First-principles data

gaseous Ni(CO)2(NH3) (name: amminedicarbonylnickel) was studied in G0W0@ωB97X-D3(BJ)//ωB97X-D3(BJ) (remark: not checked against measurements), where its E_B of occupied level 1 (numbered from the HOMO, degenerate levels grouped) equals 7.0 eV, its E_B of occupied level 2 (numbered from the HOMO, degenerate levels grouped) equals 7.2 eV, its E_B of occupied level 3 (numbered from the HOMO, degenerate levels grouped) equals 7.4 eV, its E_B of occupied level 4 (numbered from the HOMO, degenerate levels grouped) equals 7.4 eV, its E_B of occupied level 5 (numbered from the HOMO, degenerate levels grouped) equals 7.7 eV and its E_B of occupied level 6 (numbered from the HOMO, degenerate levels grouped) equals 13.2 eV.
A defect pair of Fe at the Ga position and S at the N position in GaN (gallium(III) nitride) (charge +1, spin 5/2, about C3v symmetry, nucleus: Fe with 3 N at 1.93 Å and 1 S at 2.29 Å, part of the defect and with the most spin) was studied in HSE06 (remark: transition-metal guests' couplings missed their lab check; the orbital term is left out, and may be large), where its ⁵⁷Fe principal HFCC (least of the three by magnitude) equals -8.48 MHz, its principal component of the ⁵⁷Fe hyperfine tensor (second largest in magnitude) equals -8.48 MHz, its largest-magnitude principal value of the ⁵⁷Fe hyperfine tensor equals -9.08 MHz and its core spin-polarisation part of the isotropic HFCC a_iso of ⁵⁷Fe equals -26.7 MHz.
Within HSE06-D3//r²SCAN+rVV10, B2H6 adsorption on fluorinated rutile-phase TiO2(110) (5.2 F_t and 5.2 F_br per nm²) (coverage 0.87 per nm², reacted: split into B2H5F (with F from the surface, unbound) and HF (with F from the surface, unbound), 1 B-H bond opened) (remark: not checked against measurements; electrons probably enter the slab's conduction band, so it's sensitive to the cell and method; depends on the slab's thickness; the surface is metastable, as it has a lower form; other products may be lower) is found to have a ΔE_ads, reactive, from the gas phase (exothermic < 0) of -0.69 eV.
Within HSE06//r²SCAN+rVV10, bare TiO2-terminated tetragonal SrTiO3(001) after adsorption of 0.8 HF per nm² (cell area 1.21 nm²) is found to have a modification-induced vacuum level shift, measured against the potential deep inside the slab of 0.43 eV.
Within RPBE//rev-vdW-DF2, the decomposition of adsorbed BH2OC(CF3)(CHC(CF3)(O)) to adsorbed hfac and BH2 on Rh(211) (hfac: hexafluoroacetylacetonate) (remark: a lower, chelated state may have been missed) is found to have an activation barrier relative to the adsorbed reactant of 0.93 eV.
Within binary-encounter-Bethe (BEB) theory on G0W0 levels//ωB97X-D3(BJ), gaseous AlCl3(SMe2) (name: trichloro(dimethyl sulfide)aluminium) (remark: this method missed its lab check) is found to have a maximum total electron-impact ionization cross section of 22.6 Å².
Within PBEsol on r²SCAN geometries, vacancy-mediated migration of Ga in Mo3Si (trimolybdenum silicide) [Pm-3n] (substitutional on the Mo site, paired with a Mo vacancy, chemical potentials limited by the elemental phases or spontaneous vacancy formation, competing compounds neglected) (remark: the same calculation in r2SCAN missed its lab check; an upper bound; diffusion in real samples may be far faster) is found to have an E_a for diffusion, equilibrium c_v, Mo-rich of 4.08 eV and an E_a for diffusion, equilibrium c_v, Si-rich of 3.59 eV.
a free-standing (001) film of 6 cation layers cut from polar orthorhombic (Pca21) HfO2 (polar axis c, 1×2 cell, with 3 × (F⁻ added on the positive face and O replaced by F on the negative face) per 52 Å² cell) was studied in r²SCAN+rVV10 (remark: not checked against measurements; includes the effect of the field from its faces' net charge; it may have no barrier to the lower form; only metastable), where its energy relative to the most stable structure found for this film equals 9 meV per cation.
Within ωB97M-V/SMD//B3LYP-D4 with no outer waters, the formation of [Ce(H3SiO4)2(H2O)6]⁺ from [Ce(H3SiO4)(H2O)7]²⁺ and H3SiO4⁻ with release of H2O in aqueous solution (ligand, in any protonation state: silicate) (remark: this method missed its lab check; the method's mean absolute error on like measurements is 9.3 log units) is found to have a log10 of the complex formation constant at 25 °C of 8.9 and a Δ_rG° at 25 °C of -50.6 kJ/mol.
Within harmonic transition-state theory on rev-vdW-DF2, the reaction Al(Cp)* → Al* + (Cp)* on Al-terminated NiAl(100) (remark: this method missed its lab check on barriers; an adsorbate's ring lies on the surface, and has nearly left its metal; the barrier may be far too high, as the path may not begin at the reactant's lowest pose) is found to have a log10(k_f/s⁻¹) at 200 °C of 6.9, a log10(k_f/s⁻¹) at 300 °C of 8.0 and a log10(k_f/s⁻¹) at 400 °C of 8.9.
Within r²SCAN on r²SCAN+rVV10 geometries, an N atom (in H7N3Ta; bonded to 2 H and Ta; one of 2 alike) of the adsorbed product of the step N-H* + N-Ta(NH2)4* → (N)2Ta(NH2)3* + NH3 (earlier: TaCl5 binds at N-H and loses Cl as HCl, then NH3 replaces the grafted group's Cl with NH2, releasing HCl (four times)) on NH2/H-terminated AlN(10-10) (one NH2 on each top-layer Al, one H on each top-layer N) (coverage 1.08 × 10¹⁴ cm⁻²) (remark: one NH2 had gained or lost an atom beforehand, which the equation doesn't show; the product may have lower forms) is found to have a Bader atomic charge q(N) in the electronic ground state of -1.39 e, a Bader charge of N with the core hole (hole charge included) of -1.26 e, a screening electrons gained by the adsorbate with the core hole (Bader count, which overstates charge transfer) of 0.27 and a full span of initial-state N 1s XPS shifts within the set of like atoms (highest − lowest) of 0.06 eV.
Vacancy-mediated migration of Sc in TiB2 (titanium diboride) [P6/mmm] (substitutional on the Ti site, paired with a Ti vacancy, chemical potentials limited by the elemental phases or spontaneous vacancy formation, competing compounds neglected) was studied in PBEsol on r²SCAN geometries (remark: the same calculation in r2SCAN missed its lab check; may not be converged with the cell's size; diffusion in real samples may be far faster), where its E_a for diffusion, equilibrium c_v, Ti-rich equals 11.88 eV and its E_a for diffusion, equilibrium c_v, B-rich equals 8.50 eV.
rocksalt-structured Al0.75Sc0.25N with 4.17% of its cation sites taken by Zn and 4.17% by Zr (cell and ions relaxed to zero stress, single Al32Sc12Zr2Zn2N48 SQS cell) was studied in r²SCAN+rVV10 (remark: not checked against measurements), where its cell parameter a equals 4.211 Å.
Within PBEsol on rescaled r²SCAN geometries, a free-standing 1.89 nm thick (001) film of Pt2Si [I4/mmm] (13 atomic layers, both faces Si-terminated, 300 K, current along [010]) (remark: not checked against measurements) is found to have a width-normalised Sharvin conductance G_Sh/W of 10.6 G₀/nm, a ballistic conductance normalised to cross-sectional area of 0.437 ×10¹⁵ S/m², a ballistic conductance per unit area relative to bulk of 0.875 and a conductivity relative to bulk at the same constant relaxation time of 0.544.
A surface Zn atom (bonded to 3 O; 1.5 Å below the adsorbate-free surface's top heavy atom) beside reacted AlMe3 (split into C2H6Al (on O) and CH3 (on Zn)) on hydroxylated wurtzite ZnO(0001) with a bridging OH density of 5.6 × 10¹⁴ cm⁻² (coverage 0.92 × 10¹⁴ cm⁻²) was studied in r²SCAN ΔSCF on r²SCAN+rVV10 geometries (remark: its lab check passed, but had no case like this; the slab has an unscreened polarization field; other products may be lower), where its final-state term of ΔE_B(Zn 2p3/2) relative to the substrate peak equals 0.05 eV.
Within HSE06, a defect pair of B at the Si position and Mg at the Si position in beta-trisilicon tetranitride (charge -2, spin 1/2, about Cs symmetry, nucleus: N with 3 Si at 1.72 to 1.76 Å, 2.87 Å from the atom with the most spin, mean of 2 alike) is found to have a p-projected spin magnetization within the atom's PAW sphere of 0.035 electrons.
O trapped at a vacancy of C in TiC [Fm-3m] (O next to 6 Ti) was studied in RPBE on rescaled r²SCAN geometries (remark: not checked against measurements), where its ZPE-uncorrected E_bind(O_i–vacancy) with attraction taken as positive equals 3.56 eV and its zero-point-corrected vacancy binding energy E_bind of interstitial O (ZPE from r2SCAN, positive when binding is favorable) equals 3.56 eV.
The band of the Hf-Cl stretch of Cl bonded to Hf (one mode per cell) at the reacting site after the step HfCl4 → HfCl3* + Cl* on pristine W(110) slab (simulation cell of 1.1 nm²) was studied in PBEsol (remark: such values missed their lab check in r2SCAN+rVV10; the product may have lower forms), where its harmonic frequency equals 363 cm^-1.
an O vacancy with added 2 H near the interface of amorphous HfO2 on amorphous InGa3Zn2O8 (1.4 Å into the amorphous InGa3Zn2O8 from interface 1) was studied in HSE06 (remark: one site in one model; includes a wider rearrangement of the stack; a lower structure may be missing; the passivant doesn't stay bonded at the defect; not checked against measurements), where its dissociation energy into 2 separate interstitial H atoms 4.9 Å into amorphous InGa3Zn2O8 (positive if bound), Fermi level at the valence band maximum of amorphous InGa3Zn2O8 equals -0.58 eV, its binding energy relative to 2 separated H interstitials 4.9 Å deep in amorphous InGa3Zn2O8 (positive for binding), with the Fermi level at the a-InGa3Zn2O8 midgap equals -0.58 eV and its binding energy, positive = bound, referenced to 2 separate H interstitial atoms 4.9 Å into the amorphous InGa3Zn2O8, at E_F = E_C(a-InGa3Zn2O8) equals -0.58 eV.
Nd-doped polar orthorhombic ZrO2 (Pca2₁) with Nd on 6.25% of cation sites and charge-compensating vacancies on 1.56% of O sites ((001) layer under equibiaxial strain of 0%, one Zr30Nd2O63 special quasi-random cell, domain-wall-free polarization reversal through the tetragonal phase) was studied in r²SCAN+rVV10 (remark: this method missed its lab check; real films switch at far lower fields), where its homogeneous-switching coercive field from the path's steepest slope, forward equals 6.9 MV/cm and its E_c,int from the path's maximum slope, backward direction equals 3.4 MV/cm.
The P vacancy in GaP (gallium(III) phosphide) (charge -3, atom: Ga with 3 P at 2.42 to 2.57 Å and 2 Ga at 2.84 Å, 1.8 Å from the defect) was studied in HSE06 ΔSCF on r²SCAN geometries (remark: such values missed their lab check, which had only other elements; metastable, as the same atoms form a lower defect; one k-point can split like atoms by about 0.3 eV), where its ΔE_B(Ga 2p) relative to the perfect crystal equals -1.67 eV.
the gas-phase dissociative ionization e⁻ + Ge(hmds)2 → Ge(hmds) + hmds⁺ (rearranged) + 2 e⁻ (hmds: bis(trimethylsilyl)amido) was studied in B2GP-PLYP-D3(BJ)//ωB97X-D3(BJ) (remark: not checked against measurements), where its 0 K thermochemical threshold energy equals 9.25 eV.
Within ωB97M-V/SMD//B3LYP-D4, aqueous Si-Ge scission with NH2O⁻ as the etching species (SiH(OH)2-GeH3 cluster for SiGe) (with 3 extra explicit water molecules and 1 M etchant, via an associative route) (remark: this method missed its lab check) is found to have a Gibbs free energy of the product complex relative to the separated reactants at 25 °C of -111.3 kJ/mol.
the vapor-phase conversion of RuH2(PF3)3 and N2O to RuH2(O)(PF3)3 and N2 via oxygen transfer was studied in r²SCAN-D4//ωB97X-D3(BJ) (remark: the same calculation in ωB97M-V missed its lab check on activation energies; a far lower saddle may exist), where its TS enthalpy at 298 K vs. separated reactants (triplet path, step 2 of 2) equals 117.7 kJ/mol.
Within harmonic transition-state theory on r²SCAN+rVV10//rev-vdW-DF2, CCHCC* → CHC* + C2* on Ir(100) (remark: the same calculation in rev-vdW-DF2 missed its lab check on barriers) is found to have a log10(k_f/s⁻¹) at 200 °C of -1.9, a log10(k_f/s⁻¹) at 300 °C of 0.8, a log10(k_f/s⁻¹) at 400 °C of 2.7 and a log10 of the site-normalized backward rate constant in s⁻¹ at unit coverages, 300 °C of 0.9.
Within r²SCAN molecular dynamics, the recoil ejection of Al from the surface of adsorbate-free amorphous Al2O3 (T = 0 K, cell area A = 1.11 nm², E_recoil = 19.55 eV, outward and ⊥ surface, Al bound to 4 substrate O atoms, height −1.23 Å relative to the topmost atom, single trajectory) (remark: a learned potential made the glass) is found to have a surface-normal KE of Al (t = 41.75 fs) of 5.17 eV, a surface-normal KE of Al (t = 49.37 fs) of 4.38 eV, a surface-normal KE of Al (t = 59.38 fs) of 3.63 eV, a surface-normal KE of Al (t = 70.33 fs) of 3.07 eV and a surface-normal KE of Al (t = 80.11 fs) of 2.75 eV.
Within RPBE//rev-vdW-DF2, CCHCHCCHC on (110)-oriented tetragonal MoSi2 with a mixed Mo/Si terminating layer (remark: the same calculation in rev-vdW-DF2 missed its lab check) is found to have a formation energy ΔE_f with respect to gaseous CH4 and H2 of 8.25 eV.
Within PBEsol, randomly located aluminum vacancy defects (V_Al) in RuAl (ruthenium monoaluminide) [Pm-3m] (11.8 per 100 lattice sites, i.e. 24% of the Al sublattice, ferromagnetic initialization) (remark: relaxed without spin) is found to have a smallest nearest-neighbour separation between aluminum atoms of 2.66 Å, a minimum interatomic distance r_min for Al-Ru pairs of 2.40 Å and a smallest nearest-neighbour separation between ruthenium atoms of 2.26 Å.
Within r²SCAN ΔSCF on HSE06 geometries, an Al atom (bonded to 1 H at 1.77 Å and 4 O at 1.81 to 1.87 Å; bonded to the added H; 5.3 Å into the amorphous Al2O3 from the other interface) at interstitial H (charge -1; 4.7 Å into the amorphous Al2O3 from the interface) in a stack of amorphous HfO2 on an amorphous Al2O3 substrate (remark: atoms' shifts narrowly missed their lab check; one small model of the interface; the frozen core made Al's shifts 12% off in test molecules) is found to have an Al 2p core-electron binding energy shift (ΔCEBE), zeroed at the interior average of the amorphous Al2O3 film without the defect of -0.48 eV.
Within r²SCAN with semicore states, an O atom (bonded to 2 Ga and 1 Zn at 1.82 to 1.94 Å) in non-crystalline In–Ga–Zn oxide with [In]:[Ga]:[Zn] = 1:4:1 (defect-free quenched configuration #6) (remark: such values missed their lab check; a learned potential made the glass) is found to have a C_Q(¹⁷O) of 5.52 MHz.
A Ga atom (bonded to 5 O; 3.84 Å from the defect) at an O vacancy holding one H (charge -1; as H on metal; the missing O was bonded to 1 In, 1 Ga and 1 Zn; nearest metals Ga at 1.8 Å, Zn at 1.9 Å, Zn at 2.5 Å, In at 2.7 Å and Ga at 3.6 Å) in amorphous In-Ga-Zn oxide (In:Ga:Zn = 2:1:2) was studied in r2SCAN (remark: not checked against measurements; a learned potential made the glass; it may ionize in a larger cell; metals trap two of the electrons, and in HSE06 such forms are almost never as stable as charge +1; without the cell's charged background, about 0.2 eV higher per unit of positive charge; with the core hole its sign may differ), where its initial-state Ga 1s core-level binding energy shift relative to the Ga average in the defect-free film equals -0.01 eV and its ΔE_B(Ga 1s, initial state) with respect to the same site in the defect-free cell equals -0.15 eV.
Within rev-vdW-DF2, an ordered monolayer of the aminosilane C10H16F9NSi (O-H* + R-SiMe2(NMe2) → O-SiMe2R* + HNMe2, R = 1H,1H,2H,2H-perfluorohexyl) on (0001) face of 4H-SiC fully covered with OH, one on each surface Si atom (Γ = 3.05 molecules nm⁻², 1/cell) (remark: not checked against measurements; on the hexagonally stacked one of this polytype's two terraces) is found to have a ΔE_rxn per molecule (vs uncoated surface + gas, negative if favourable) of -0.56 eV and a grafting energy per unit area from the vapour onto the ungrafted surface (negative = favourable) of -1.7 eV/nm².